Computed values

With LDA, we obtain for monoclinic PtCu₂Al intermetallic (C2/m, #12) a mean density of states in a window of roughly ±0.4 eV centred on E_F of 0.308 states/eV per atom.
Calculations on Li substituting for Cr (12-fold site) in Cr23C6 (Fm-3m) (1 in 23) with HSE06 yield an energy of substitution of -1.84 eV.